DFT results

r²SCAN+rVV10 predicts that the reaction H2(g) + Cl* → H* + HCl(g) (exchange with a surface group; the molecule's H atom bonds to the surface group's Cl atom, and the rest of the molecule stays on the surface) at a surface In atom on otherwise bare InP(110) (with an H-terminated P neighbour, 1.47 nm² supercell) (remark: not checked against measurements) has a reaction energy from separated reactants to separated products of 1.25 eV. r²SCAN+rVV10 predicts that the etch step Br(g) → Br (on the site's own Si), with the surface's Si-Si parted (the first reaction of Br• near the Si-Si chain bond of (*Si)(*SiF)SiF2; once the site has reacted with 1 F2) on Si(110) with one F bonded to every outermost Si atom (surface unit cell of 1.25 nm²) (remark: not checked against measurements; without the halogen atom's spin-orbit coupling) has a ΔE_rxn (separated reactants → product) of -1.75 eV. r²SCAN+rVV10 predicts that the reaction O-H* + O-Sb(OEt)2* → (O)2Sb(OEt)* + EtOH (later ligand exchange; following O-H* + Sb(OEt)3 → O-Sb(OEt)2* + EtOH; the grafted Sb is bonded to one O of the surface) on a-SiO2 with 4.1 OH/nm² (surface cell area 1.45 nm²) (remark: not checked against measurements; one patch of a glass that a learned potential made) has an E_rxn to fully separated products of 0.82 eV, a ΔE_rxn (adsorbed products, before desorption) of 0.58 eV and an E_des of the gaseous product of 0.24 eV. r²SCAN+rVV10 predicts that the etch step (*Ge)2(*GeCl)SiCl + Cl2(g) → (*Ge)(*GeCl)SiCl2 + *GeCl (Cl2 breaking the Si-Ge back bond) on (100) surface of Si0.5Ge0.5 in the 2×1 reconstruction with one Cl at each end of every dimer (reacting Si: initial d(Si-Cl) = 2.04 Å, d(Si-Ge) = 2.38, 2.39, 2.46 Å, 2.39 Å bond broken, 1.22 nm² supercell) (remark: not checked against measurements; one random arrangement of the alloy) has a ΔE (separated reactants → product) of -1.65 eV. optB88-vdW//rev-vdW-DF2 gives the reaction CH3* → CH2* + H* on Si-terminated tetragonal WSi2(112) precovered with 4.8 CH3 per nm² (1.24 nm² surface supercell) (remark: not checked against measurements) a surface reaction energy ΔE, each adsorbate in its own cell of -0.21 eV. r²SCAN+rVV10//rev-vdW-DF2 predicts that the dissociation of adsorbed Si2H6 into adsorbed SiH3SiH2 and H on the I-covered, Si-terminated Mo3Si(110) surface (5.9 I nm⁻²) (1.35 nm² surface supercell) (remark: not checked against measurements; it may split as it lands) has a surface reaction energy ΔE, each adsorbate in its own cell of 0.09 eV. rev-vdW-DF2 gives the bond-breaking step that turns adsorbed SiF3 into adsorbed SiF2 plus fluorine adatom on Co/Si-terminated CoSi2(110) (remark: not checked against measurements) a surface reaction energy ΔE, each adsorbate in its own cell of 0.40 eV. RPBE//r²SCAN+rVV10 gives the etch step *TaF3 + *F → TaF4(g) (the Ta is an adatom, and takes F from the terrace) on Ta(110) with 7.3×10¹⁴ F/cm² on its terrace (surface unit cell of 1.23 nm²) (remark: not checked against measurements; its electronic state is in doubt) a surface reaction energy before product desorption of -0.21 eV and a ΔE_rxn with the product adsorbed in its lowest-energy form found of -0.81 eV. rev-vdW-DF2 gives the reaction Rh(CH2CHCH2)(CO)* → Rh(CH2CHCH2)* + CO* on Si-terminated MnP-type RhSi(011) (axes b < a < c) precovered with 6.3 Cl per nm² (1.58 nm² surface supercell) (remark: this method puts whole depositions too far uphill) a surface reaction energy ΔE, each adsorbate in its own cell of -0.12 eV. r²SCAN+rVV10//rev-vdW-DF2 predicts that the reaction Ni(Me-amd)2* → Ni(Me-amd)* + Me-amd* on Al-terminated Ni2Al3(10-11) (Me-amd: N,N'-dimethylacetamidinate) (remark: this method puts whole depositions too far uphill) has a surface reaction energy ΔE, each adsorbate in its own cell of -1.14 eV. r²SCAN+rVV10 predicts that the reaction Br* + H* → HBr(g) (recombinative desorption) at the two atoms of one dimer (Ge-Br and Sn-H) on otherwise chlorine-terminated Ge(001) 2x1 surface (surface cell area 2.56 nm²) (remark: not checked against measurements) has an E_rxn to fully separated products of 1.71 eV, a ΔE_rxn (adsorbed products, before desorption) of 1.10 eV and an E_des of the gaseous product of 0.61 eV. RPBE//rev-vdW-DF2 gives the reaction AlHI2* → AlI2* + H* on Al/Cu-terminated θ-CuAl2(101) (remark: this method puts whole depositions too far uphill) a surface reaction energy ΔE, each adsorbate in its own cell of -0.23 eV. rev-vdW-DF2 gives the dissociation of adsorbed MoOCl4 into adsorbed MoCl4 and O on Cl-precovered Mo(321) (7.2 Cl atoms per nm²) (1.11 nm² surface supercell) (remark: this method puts whole depositions too far uphill; an adsorbed state may be short-lived; it may split as it lands; the layer rearranges into a higher form than its reference, and a lower one may exist) a surface reaction energy ΔE, each adsorbate in its own cell of -1.41 eV. r²SCAN+rVV10//rev-vdW-DF2 gives cyclo[CH2CH2CHCHCH2CHCHCH](ads) + O(ads) → cyclo[CCH2CH2CHCHCHCH2CH](ads) + OH(ads) on Ir(100) (remark: not checked against measurements) a surface reaction energy ΔE, each adsorbate in its own cell of -0.24 eV. RPBE//r²SCAN+rVV10 gives the reaction C(CH3)3* → H* + CH2C(CH3)2(g) (β-hydride elimination; the group's β H atom goes to the Al atom that bore the alkyl) at two bonded surface atoms (Al-C(CH3)3 and bare As) on otherwise bare AlAs(110) (surface cell area 1.36 nm²) (remark: not checked against measurements) an E_rxn to fully separated products of 0.32 eV, a ΔE_rxn (adsorbed products, before desorption) of 0.57 eV and an E_des of the gaseous product of -0.25 eV. r²SCAN+rVV10 predicts that the etch step (*Ge)2(*GeBr)GeBr + Br(g) → Ge-Br-Ge, with the radical bridging the two atoms whose bond has parted (Br• breaking the Ge-Ge dimer bond) on Ge(100)-(2×1), with one Br on each dimer atom (1.28 nm² cell) (remark: not checked against measurements; without the halogen atom's spin-orbit coupling) has a ΔE_rxn (separated reactants → product) of -0.91 eV. rev-vdW-DF2 gives the reaction SiBr* + H* → HBr* + Si* on Si-terminated Mo5Si3(110) (remark: not checked against measurements) a surface reaction energy ΔE, each adsorbate in its own cell of 1.76 eV. rev-vdW-DF2 predicts that SiBrCl* → SiBr* + Cl* on the Mo/Si-terminated (110) surface of tetragonal MoSi2 (remark: not checked against measurements) has a surface reaction energy ΔE, each adsorbate in its own cell of -0.31 eV. r²SCAN+rVV10//rev-vdW-DF2 gives the dissociation of adsorbed SiH3Cl into adsorbed SiH3 and Cl on the Br-covered, Si-terminated TaSi2(10-12) surface (7.9 Br nm⁻²) (1.53 nm² surface supercell) (remark: not checked against measurements; the surface itself rearranges; an adsorbed state may be short-lived; the layer rearranges into a lower form than its reference; the layer has a lower arrangement that the search missed; may include a further rebuilding of the surface) a surface reaction energy ΔE, each adsorbate in its own cell of 1.18 eV. optB88-vdW//rev-vdW-DF2 predicts that the reaction SiH2I2* → SiHI2* + H* on Si-terminated PtSi(011) (axes b < a < c) precovered with 3.8 CH2CHCH2 per nm² (1.58 nm² surface supercell) (remark: not checked against measurements) has a surface reaction energy ΔE, each adsorbate in its own cell of -0.80 eV. r²SCAN+rVV10//rev-vdW-DF2 predicts that *HCOOH → *CHOH + *O on CH2CHCH2*-precovered Ru(0001), 2.9 CH2CHCH2* nm⁻² (1.02 nm² surface supercell) (remark: not checked against measurements; an adsorbed state may be short-lived) has a surface reaction energy ΔE, each adsorbate in its own cell of -0.47 eV. r²SCAN+rVV10//rev-vdW-DF2 gives decomposition of CO2* to CO* + O* on Ru/Si-terminated RuSi(110) in the CsCl structure type, preloaded with 12.3 O/nm² (0.97 nm² surface supercell) (remark: not checked against measurements; the surface itself rearranges; the layer rearranges into a lower form than its reference; the layer rearranges into a higher form than its reference, and a lower one may exist; the layer has a lower arrangement that the search missed; the search may have missed a lower arrangement of the layer; may include a further rebuilding of the surface) a surface reaction energy ΔE, each adsorbate in its own cell of -0.63 eV. rev-vdW-DF2 predicts that the reaction Ti(NH3)CpCl* → TiCpCl* + NH3* on N/Ti-terminated TiN(100) (remark: this method puts whole depositions too far uphill) has a surface reaction energy ΔE, each adsorbate in its own cell of -0.24 eV. optB88-vdW//rev-vdW-DF2 gives the reaction TiCp2* → Ti(cyclo[CCHCHCHCH])(Cp)* + H* on Si-terminated C49-TiSi2(021) (axes a < c < b) (remark: this method puts whole depositions too far uphill; the surface itself rearranges) a surface reaction energy ΔE, each adsorbate in its own cell of -1.01 eV.